DFT (r2SCAN) predicts that tantalum nitride (Ta5N6) [P63/mcm, #193] has a density of 13.53 g/cm³, an energy above competing phases of 18 meV/atom, a cohesive energy of 7.54 eV/atom and a states at Fermi level of 0.35 per eV per atom.
LAK predicts that cesium zinc phosphide (CsZn4P3) [P4/mmm, #123] has a density of 4.54 g/cm³ and an energy above competing phases of -35 meV/atom.
DFT (r2SCAN) gives lanthanum aluminum tantalum oxide (La3Al5TaO14) [C2, #5] a density of 5.43 g/cm³, an energy above competing phases of 74 meV/atom and a cohesive energy of 6.76 eV/atom.
r2SCAN+rVV10 predicts that Mg3PN [Pm-3m] has a density of 2.75 g/cm³, an energy above competing phases of 14 meV/atom and a cohesive energy of 3.66 eV/atom.
Experimentally, SeO2 (P42/mbc) has a density of 4.161 g/cm³ (selenolite, tetragonal, 299 K, X-ray diffraction). DFT (r2SCAN) predicts that SeO2 [P42/mbc] has a density of 4.05 g/cm³, an energy above competing phases of -206 meV/atom and a cohesive energy of 3.44 eV/atom.
DFT (r2SCAN) predicts that the La-Os compound La2Os [Pnma, #62] has a density of 9.36 g/cm³, an energy above competing phases of 7 meV/atom, a cohesive energy of 5.51 eV/atom and a states at Fermi level of 0.61 per eV per atom.
DFT (r2SCAN) gives SnGeO4 [Cmmm, #65] a density of 6.62 g/cm³, an energy above competing phases of 51 meV/atom and a cohesive energy of 4.88 eV/atom.
r2SCAN+rVV10 gives thallium terbium telluride (TlTb4Te3) [P2/c, #13] a density of 8.60 g/cm³, an energy above competing phases of 7 meV/atom and a states at Fermi level of 0.31 per eV per atom.
DFT (r2SCAN) gives the Mn-Co-Al compound Mn2Co3Al [Cmmm, #65] a density of 7.63 g/cm³, an energy above competing phases of 35 meV/atom, a cohesive energy of 4.30 eV/atom and a states at Fermi level of 0.36 per eV per atom.
DFT (r2SCAN) predicts that the Ni-Ga compound Ni13Ga9 [C2/m, #12] has a density of 8.78 g/cm³, an energy above competing phases of -5 meV/atom, a cohesive energy of 4.29 eV/atom and a states at Fermi level of 0.45 per eV per atom.
DFT (r2SCAN) predicts that tungsten iron boride (W2FeB2) [P4/mbm, #127] has a density of 14.08 g/cm³, an energy above competing phases of -26 meV/atom, a cohesive energy of 6.97 eV/atom and a states at Fermi level of 0.34 per eV per atom.
In experiments on MnFeSiO4 (Pnma), the density is 4.249 g/cm³ (olivine, 298 K, X-ray diffraction). r2SCAN+U gives olivine MnFeSiO4 a density of 4.23 g/cm³ and an energy above competing phases of -5 meV/atom.
r2SCAN+rVV10 gives NaAg4F5 [I4/m] a density of 6.83 g/cm³, an energy above competing phases of 8 meV/atom and a cohesive energy of 3.35 eV/atom.
DFT (r2SCAN) gives Ba2MgB6O12 [R-3, #148] a density of 3.84 g/cm³, an energy above competing phases of -1 meV/atom and a cohesive energy of 6.53 eV/atom.
DFT (r2SCAN) gives Ti3SbN [Imma, #74] a density of 6.33 g/cm³, an energy above competing phases of 65 meV/atom, a cohesive energy of 5.34 eV/atom and a states at Fermi level of 0.47 per eV per atom.
DFT (r2SCAN) predicts that CeNiGa6 [P4/mmm] has a density of 7.24 g/cm³, an energy above competing phases of -7 meV/atom, a cohesive energy of 3.70 eV/atom and a states at Fermi level of 0.38 per eV per atom.
r2SCAN+rVV10 predicts that SbAsTeSe2 [R3m, #160] has a density of 5.99 g/cm³, an energy above competing phases of 51 meV/atom and a cohesive energy of 2.87 eV/atom.
r2SCAN+rVV10 gives cubic Ca3PCl3 a density of 2.37 g/cm³, an energy above competing phases of -29 meV/atom and a cohesive energy of 4.38 eV/atom.
DFT (r2SCAN) predicts that rubidium strontium beryllium hydride (Rb2SrBe2H8) [R-3m, #166] has a density of 2.68 g/cm³, an energy above competing phases of 32 meV/atom and a cohesive energy of 2.68 eV/atom.
DFT (r2SCAN) gives magnesium selenite (MgSeO3) [Pnma, #62] a density of 4.42 g/cm³, an energy above competing phases of 37 meV/atom and a cohesive energy of 4.31 eV/atom.
r2SCAN+rVV10 predicts that Cd4TeSe3 [P-43m, #215] has a density of 5.66 g/cm³, an energy above competing phases of 11 meV/atom and a cohesive energy of 2.65 eV/atom.
r2SCAN+rVV10 gives bismuth indium telluride (BiInTe) [Pnma, #62] a density of 7.23 g/cm³, an energy above competing phases of -13 meV/atom and a cohesive energy of 2.87 eV/atom.
DFT (r2SCAN) gives strontium zinc phosphide (SrZn2P2) [P-3m1, #164] a density of 4.55 g/cm³, an energy above competing phases of -98 meV/atom and a cohesive energy of 3.14 eV/atom.
DFT (r2SCAN) predicts that calcium chromium carbide (CaCr4C4) [I4/m, #87] has a density of 5.06 g/cm³, an energy above competing phases of 11 meV/atom, a cohesive energy of 5.24 eV/atom and a states at Fermi level of 0.36 per eV per atom.
r2SCAN+U predicts that barium praseodymium nickel oxide (BaPr3Ni2O8) [Amm2, #38] has a density of 7.14 g/cm³ and an energy above competing phases of 6 meV/atom.
DFT (r2SCAN) gives rubidium gold bromide (Rb3Au2Br) [P4/mmm, #123] a density of 5.81 g/cm³ and a cohesive energy of 2.59 eV/atom.
DFT (r2SCAN) gives Ce3As2N2 [C2/m] a density of 6.80 g/cm³, an energy above competing phases of 19 meV/atom and a cohesive energy of 5.47 eV/atom.
DFT (r2SCAN) predicts that iron silicide (Fe7Si2) [P-3m1, #164] has a density of 7.30 g/cm³, an energy above competing phases of -2 meV/atom, a cohesive energy of 4.87 eV/atom and a states at Fermi level of 0.50 per eV per atom.
r2SCAN+U predicts that CaLaCrVO6 [Pc, #7] has a density of 5.55 g/cm³ and an energy above competing phases of 11 meV/atom.
DFT (r2SCAN) gives the Mg-Pt-Cu compound Mg4PtCu [I422, #97] a density of 5.42 g/cm³, an energy above competing phases of 23 meV/atom, a cohesive energy of 3.16 eV/atom and a states at Fermi level of 0.36 per eV per atom.
DFT (r2SCAN) predicts that scandium nickel silicide (Sc3NiSi3) [C2/m, #12] has a density of 3.95 g/cm³, an energy above competing phases of -1 meV/atom, a cohesive energy of 5.28 eV/atom and a states at Fermi level of 0.47 per eV per atom.
revTPSS predicts that the Fe-Co-Ga compound Fe5CoGa2 [P-4m2, #115] has a density of 8.72 g/cm³ and a states at Fermi level of 0.71 per eV per atom.